First-principles data

We ran GGA-PBEsol on a neutral Mg vacancy in MgMnO3 (R-3) (40-atom cell, from the pure elements) and found that its formation energy is 7.07 eV.

We ran SevenNet-0 (machine-learned potential) on a neutral vacant Sn site (site 1 of 2) in MgZnSn<sub>2</sub>O<sub>6</sub> (R3, no. 146) (40-atom supercell, referenced to the pure elements) and found that its formation energy is 9.32 eV.